r2SCAN+rVV10 run on amorphous 56.8Al2O3–30.5SiO2–12.7Bi2O3 (mol%) (remark: a learned potential made the glass) finished: density = 4.184 g/cc, E-modulus = 113 GPa, mean cationic coordination number ⟨CN⟩ = 4.63, mean bond length = 1.891 Å, energy of formation from the elements = -2.90 eV/atom
r²SCAN run on a-Si0.83Zr0.17O0.255N1.163 (remark: a learned potential made the glass) finished: ε(0) = 10.6
r2SCAN+rVV10 run on a-Si0.88Zr0.12O0.38N1.08 (remark: a learned potential made the glass) finished: density = 3.335 g/cc, E-modulus = 209 GPa, mean cationic coordination number ⟨CN⟩ = 4.29, mean bond length = 1.799 Å, energy of formation from the elements = -1.58 eV/atom
r2SCAN with HSE06's shift run on a-Ga15Si13Te72 (remark: a learned potential made the glass) finished: refractive index at 1550 nm = 3.646
r2SCAN with HSE06's shift run on a-Ge26Sn10Se64 (remark: a learned potential made the glass; this method failed a lab check: Tauc gap, between like materials) finished: computed optical band gap (Tauc) = 1.29 eV
r2SCAN+rVV10 run on amorphous C55B40H5 at 2.944 g/cm³ (remark: a learned potential made the glass) finished: E-modulus = 541 GPa, mean coordination number (MCN) = 4.45, mean bond length = 1.619 Å, energy of formation from the elements = 0.467 eV/atom, pressure (p) = 21 GPa
r2SCAN+rVV10 run on amorphous 39.3HfO2–15.6Y2O3–24.3SiO2–20.8SrO (mol%) (remark: a learned potential made the glass) finished: density = 5.994 g/cc, E-modulus = 92.6 GPa, mean cationic coordination number ⟨CN⟩ = 5.91, mean bond length = 2.196 Å, energy of formation from the elements = -3.56 eV/atom
r2SCAN with HSE06's shift run on a-Sb42Ge6Se32Te20 (remark: a learned potential made the glass) finished: refractive index at 1550 nm = 4.425
r2SCAN+rVV10 run on amorphous Si54Mg27B10Ca9 oxynitride with 23% N (remark: a learned potential made the glass) finished: mean bond length = 1.864 Å, energy of formation from the elements = -2.52 eV/atom
r²SCAN run on amorphous 56.5SiO2–30.5SrO–13Al2O3 (mol%) (remark: a learned potential made the glass) finished: ε(0) = 7.34
r2SCAN+rVV10 run on amorphous 73ZrO2–27SiO2 (mol%) (remark: a learned potential made the glass) finished: density = 4.687 g/cc, E-modulus = 124 GPa, mean cationic coordination number ⟨CN⟩ = 5.80, mean bond length = 2.040 Å, energy of formation from the elements = -3.45 eV/atom
r²SCAN run on a-SiO1.172N0.552 (remark: a learned potential made the glass) finished: computed band gap E_g including band-tail states = 3.58 eV